First-principles data

compound	space group	case	method	remark	result
a-GaZnO (Ga:Zn = 2:1)	-	O vacancy (charge +1; the missing O was bonded to 3 Ga; nearest metals Ga at 1.6 Å, Ga at 1.8 Å, Ga at 1.9 Å, Ga at 3.3 Å and Zn at 3.5 Å)	LAK on r²SCAN geometries	not checked against measurements; a learned potential made the glass; it may ionize in a larger cell; this form is never the stable one in HSE06	rms width of the whole ESR spectrum from In, Ga and H hyperfine coupling 59.0 mT; overall ESR hyperfine broadening from In, Ga and H nuclei (standard deviation σ, single dominant nucleus excluded) 22.6 mT; spin participation ratio (as a fraction of a cell of about 170 atoms) 0.060
aqueous-phase Si–O bond scission in the SiO₂ cluster model Si(OSiH₃)₃-OH by CH3COOH	-	3 further explicit waters, etchant at 1 mol/L, associative path	r²SCAN-D4/SMD//B3LYP-D4	this method missed its lab check	free energy of activation ΔG_act (25 °C, max. rise from reactants or any prior minimum) 66.5 kJ/mol; log10(k_Eyring/s⁻¹) per bond at 25 °C with 1 mol/L etchant 1.1
a-GaZnO (Ga:Zn = 1:5)	-	Zn atom (with a share of the trapped electrons; neighbours O at 1.88 and 2.07 Å; nearest metal Zn at 2.54 Å; 4.51 Å from the defect) at interstitial H (charge -1; as a hydroxyl; nearest metals Zn at 2.4 Å, Zn at 2.4 Å, Zn at 2.6 Å, Zn at 2.6 Å and Zn at 3.3 Å)	LAK ΔSCF on r²SCAN geometries	not checked against measurements; a learned potential made the glass; it may ionize in a larger cell; metals trap two of the electrons, and in HSE06 such forms are almost never as stable as charge +1; includes a lasting rearrangement of the glass; without the cell's charged background, about 0.2 eV higher per unit of positive charge	XPS chemical shift ΔEb of the Zn 2p level relative to its mean in the defect-free film 0.19 eV
clean Mo(110)	-	H2 adsorbed on a full inhibitor layer of methanethiol (bound by MeSH → CH3S* + ½ H2; 7.8 per nm²), 1.54 nm² cell	r²SCAN+rVV10	this method missed its lab check on layers' densities and losses	adsorption energy for molecular (undissociated) adsorption, negative if favorable -0.04 eV
solid Ru(C14H16) (C14H16 has SMILES CC(CCc1ccc[cH-]1)c1ccc[cH-]1)	-	molecular crystal, space group P21/c, 4 formula units per primitive cell, hypothetical packing copied from the Fe analogue	PBE0-D4//rev-vdW-DF2	the same calculation in rev-vdW-DF2 missed its lab check on differences between like compounds	ΔE_sub (static, no vibrations) 93.2 kJ/mol; enthalpy of sublimation at 298 K, estimated as the static sublimation energy minus 2RT 88.3 kJ/mol; DFT-D4 dispersion term in the electronic sublimation energy 99.4 kJ/mol
unimolecular decomposition MoOF₄⁻ → O⁻ + MoF₄ in vacuum	-	-	ωB97M-V//ωB97X-D3(BJ)	not checked against measurements; unsure, as CCSD(T) disagrees	energy of dissociation at 0 K 7.62 eV
non-crystalline In–Ga–Zn oxide with [In]:[Ga]:[Zn] = 4:2:3	-	Zn atom (bonded to 4 O at 1.87 to 2.03 Å), defect-free, quenched sample 3	r2SCAN	such values missed their lab check; a learned potential made the glass	zinc-67 quadrupolar coupling C_Q -17.3 MHz; η (EFG) 0.71
peroxide defect formed by hole self-trapping (charge state +2) in low-density a-InGaZnO₄ (5.53 g/cm³)	-	on atoms within a few Å of an O site at the top of the valence band, originally bonded to Zn at 1.92 Å, Zn at 1.93 Å, Zn at 2.03 Å, In at 2.13 Å, Fermi level at the conduction band minimum, against the perfect film	HSE06 (relaxed in HSE06)	a learned potential made the glass; not checked against measurements, and a related check on crystals missed; one site in one model	formation energy of the defect in the +2 charge state 3.84 eV
dissociation of SiF* into F* and Si* on Si-terminated C54 TiSi₂(111)	-	-	optB88-vdW//rev-vdW-DF2	not checked against measurements; the surface itself rearranges	ΔE_rxn (species adsorbed separately) 0.03 eV
Si-O hydrolysis step in acidic wet etching of SiO₂ (modeled by the Si(OSiH₃)₂Cl-OSiH₃ cluster) with aqueous H₃O⁺	-	3 further explicit waters, etchant at 1 mol/L, associative path	LC-ωPBE-D3(BJ)/SMD//B3LYP-D4	this method missed its lab check; the change with temperature is unreliable; a lower path may exist; probably too high, as the hydronium must stay beside the bond	log10(k_Eyring/s⁻¹) per bond at 80 °C with 1 mol/L etchant -5.9; log10(k_Eyring/s⁻¹) per bond at 160 °C with 1 mol/L etchant -4.3
tetragonal HfSiO₄	No. 141	N(O)–Hᵢ center, charge 0, atom: Hf with 7 O at 2.09 to 2.31 Å, 1 N at 2.17 Å and 1 H at 2.40 Å, 2.2 Å from the defect	HSE06 ΔSCF on r²SCAN geometries	such values missed their lab check, which had only other elements; the frozen core may make Hf's shifts 10 to 20% too large	Hf 4f core-level binding energy shift from the defect-free crystal -0.22 eV
clean Pt(111)	-	tricarbonyl(2,3-dimethylbutadiene)ruthenium adsorbed, 1.07 nm² cell	r²SCAN+rVV10	its electronic state is in doubt; the adsorbed molecule has a nearly broken bond	adsorption-induced change in cell dipole moment, positive with the positive end outward 0.82 e Å; change in work function upon adsorption -1.38 eV; ZPE correction to the adsorption energy 0.00 eV; entropy of adsorption in the harmonic approximation at 250 °C and 1 bar -231 J/(mol K)
WCl₆ adsorbed on silanol-terminated α-quartz SiO₂(0001), 9.7 geminal Si–OH nm⁻²	-	coverage 0.70 per nm², intact	r²SCAN+rVV10	-	sum of the net atomic Bader charges over the adsorbate 0.00 e; vacuum-level change caused by the adsorbate -0.06 eV
the gas-phase reaction Cr(CO)5(PEt3) → Cr(CO)5 + PEt3	-	-	a collision-limit estimate on ωB97M-V//PBE0-D3(BJ)	not checked against measurements	maximum possible log10 k∞ at 200 °C, k∞ in s⁻¹ -2.2; maximum possible log10 k∞ at 300 °C, k∞ in s⁻¹ 1.7; maximum possible log10 k∞ at 400 °C, k∞ in s⁻¹ 4.4
cubic titanium nitride (TiN)	No. 225	vacancies created by randomly removing N atoms, 5.8 per 100 lattice sites, or 12% of the N sites	r²SCAN on PBEsol geometries	-	approximate Ti share of the projected DOS at the Fermi level 91 %; approximate N share of the projected DOS at the Fermi level 9 %
second transition state in the aqueous cleavage of the Si-C bond of Si(OH)3-CH2SiH3 (a cluster model of SiC or SiCO) by HF	-	3 further explicit waters, etchant at 1 mol/L, dissociative path; at this point: Si-C breaks and H transfer	ωB97M-V/SMD//B3LYP-D4	-	WBI of the Si–C bond to the leaving group 0.05; intrinsic atomic orbital (IAO) charge on the Si center 1.95 e; IAO-derived partial atomic charge on the C being displaced -0.90 e
clean W(110)	-	MoF6 adsorbed on a full inhibitor layer of acetylacetone (enol) (bound by Hacac → C5H7O2* + ½ H2; 2.7 per nm²), less one molecule per cell,, 1.48 nm² cell	optB88-vdW//r²SCAN+rVV10	not checked against measurements	adsorption energy for molecular (undissociated) adsorption, negative if favorable -3.42 eV
gaseous MoCl3(PMe3)	-	name: trichloro(trimethylphosphine)molybdenum	PBE0-D3(BJ)//ωB97X-D3(BJ)	not checked against measurements; a ground state's spin is unsure	IE_v 7.05 eV; adiabatic ionization potential 6.49 eV; EA_v 1.05 eV; AEA 2.11 eV
NiSi2	Fm-3m	Ti on Si's site	r²SCAN + defect scattering theory	not checked against measurements; the real crystal may never be dilute in its defects	dilute-limit defect resistivity per at.% 18.4 μΩ cm per at.%
180° domain wall parallel to (101̄0) in Al₀.₉₅₄B₀.₀₄₆N (wurtzite, P6_3mc)	-	the zigzag inversion boundary IDB*, one random arrangement of 216 sites	PBEsol on r²SCAN+rVV10 geometries	not checked against measurements	DW energy 242 mJ/m²; average activation energy per unit wall area for moving a flat domain wall by one step 488 mJ/m²
hexagonal titanium silicide (Ti₅Si₃)	No. 193	point defect Au(Si), rich limits set by the pure elements or spontaneous vacancies, ignoring other compounds	RPBE on r²SCAN geometries	not checked against measurements	dissolution energy of Au from bulk Au (Ti-rich) -0.45 eV; dissolution energy of Au from bulk Au (Si-rich) 1.55 eV
Ta_Al at the 180° (101̄0) domain wall in wurtzite AlN	-	the zigzag inversion boundary IDB*, charge +2, one defect per 93 Å² of wall, wall moving held flat	LDA on r²SCAN+rVV10 geometries	not checked against measurements; uncorrected for its images' field, which can attract the wall	ΔE‡ of the domain-wall step through the defect, easier direction 2.475 eV; ΔE‡ of the domain-wall step through the defect, harder direction 2.642 eV; overall energy barrier for the domain wall to pass the defect, easier direction 3.092 eV; overall energy barrier for the domain wall to pass the defect, harder direction 3.183 eV
alpha-Ga₂O₃	No. 167	point defect C(O), charge +4, C relaxed off the site, like an interstitial beside a vacancy	r2SCAN	-	on-site IFC of C (softest axis) 7.8 eV/Å²; middle eigenvalue of the on-site force-constant matrix of C 38.0 eV/Å²; on-site force constant of C along the stiffest direction 42.0 eV/Å²
baddeleyite (ZrO₂)	-	Ge(Zr)–Oᵢ center, in its lowest form at each charge	HSE06	the supercell may bias an open shell's anisotropy; not checked against measurements	defect level E(+1/0) − Ev, hydrostatic strain with ΔV/V₀ = -1.5% 1.319 eV; defect level E(+1/0) − Ev, hydrostatic strain with ΔV/V₀ = +1.5% 1.142 eV; defect level E(+1/0) − Ev, (001) biaxial strain of -2% 1.329 eV; defect level E(+1/0) − Ev, (001) biaxial strain of +2% 1.071 eV; (+1/0) charge transition level above the VBM at -1% strain under uniaxial stress along [100] 1.243 eV; (+1/0) charge transition level above the VBM at +1% strain under uniaxial stress along [100] 1.181 eV
tetragonal lutetium boride (LuB₄)	No. 127	r2SCAN structure	PBEsol + Boltzmann transport with a constant relaxation time	the same calculation in r2SCAN missed its lab check on Hall coefficients for a constant mean free path; so anisotropic that a polycrystal's value can lie far from the mean	initial slope dρ_H/dB of the ordinary Hall resistivity for B ∥ a at 295 K (negative if electron-like) -4.25 ×10⁻¹⁰ m³/C; low-field ordinary RH (295 K, H ∥ c) -13.7 ×10⁻¹⁰ m³/C; orientationally averaged weak-field ordinary Hall coefficient at 295 K -7.38 ×10⁻¹⁰ m³/C
Pca2_1 Hf₀.₅Zr₀.₅O₂ (101) slab in vacuum (8 cation layers)	-	polar axis c, Hf and Zr in alternate planes, in-plane lattice relaxed, with areas as cut, with 1 × (OH⁻ added on the positive face and H⁺ added on the negative face) per 37 Å² cell	HSE06 on r²SCAN+rVV10 geometries	this method missed its lab check; sensitive to the arrangement of H; the k-mesh can miss a band edge	ionization energy from the bulk VBM at the positive polar surface 6.91 eV; ionisation energy I from bulk Ev at the surface with negative bound charge 6.90 eV
clean Rh(111)	-	reacted SiMeCl3 (split into CH3Cl2Si (on Rh) and Cl (on Rh)), coverage 1.01 per nm²	r²SCAN on r²SCAN+rVV10 geometries	other products may be lower	work function after adsorption 4.63 eV
decomposition of adsorbed CH₂CH to adsorbed C₂H₂ and adsorbed H on the silicon-terminated (101̄1) face of hexagonal MoSi₂	-	-	harmonic transition-state theory on RPBE//rev-vdW-DF2	the saddle has no imaginary mode on a rigid slab; the barrier may be too low, as DFT didn't follow the whole path	base-10 logarithm of the forward reaction rate constant in s⁻¹ at 200 °C 4.6; base-10 logarithm of the forward reaction rate constant in s⁻¹ at 300 °C 6.1; base-10 logarithm of the forward reaction rate constant in s⁻¹ at 400 °C 7.1; 300 °C reverse rate constant per site at unit coverages, log10(k/s⁻¹) 4.4
Si dangling bond (backed by two N and one O) with P in place of the Si near the interface of SiO2 on Si3N4	-	0.7 Å into the amorphous Si3N4 from interface 2	r2SCAN	one site in one model; not checked against measurements	passivation reaction energy (negative if exothermic) exchanging atoms with black P and Si (Fermi level at mid-gap of amorphous Si3N4) 0.48 eV
*CHOH → *COH + *H on RuAl(100) (Al-terminated)	-	-	harmonic transition-state theory on optB88-vdW//rev-vdW-DF2	the same calculation in rev-vdW-DF2 missed its lab check on barriers	base-10 logarithm of the forward reaction rate constant in s⁻¹ at 200 °C 2.6; base-10 logarithm of the forward reaction rate constant in s⁻¹ at 300 °C 4.4; base-10 logarithm of the forward reaction rate constant in s⁻¹ at 400 °C 5.7; 300 °C reverse rate constant per site at unit coverages, log10(k/s⁻¹) 7.6
polar orthorhombic (Pca21) Hf0.5Zr0.5O2 with In on 12.5% of the cation sites and compensating vacancies on 3.12% of the O sites	-	stress-free, one quasi-random Hf14Zr14In4O62 cell	r²SCAN+rVV10	-	ECN(In) 6.1; average bond length of In 2.182 angstrom; ECN(Hf) 6.6; average bond length of Hf 2.128 angstrom; ECN(Zr) 6.5; average bond length of Zr 2.139 angstrom
orthorhombic IrSi	-	r2SCAN structure, axes b < a < c	HSE06 + Boltzmann transport with a constant relaxation time	the same calculation in r2SCAN missed its lab check on Hall coefficients for a constant mean free path; the lattice has imaginary phonons at 295 K in one or more functionals; so anisotropic that a polycrystal's value can lie far from the mean	initial slope dρ_H/dB of the ordinary Hall resistivity for B ∥ a at 295 K (negative if electron-like) 5.44 ×10⁻¹⁰ m³/C; ordinary RH (B ∥ b, B → 0, 295 K) 4.48 ×10⁻¹⁰ m³/C; low-field ordinary RH (295 K, H ∥ c) 3.97 ×10⁻¹⁰ m³/C; orientationally averaged weak-field ordinary Hall coefficient at 295 K 4.63 ×10⁻¹⁰ m³/C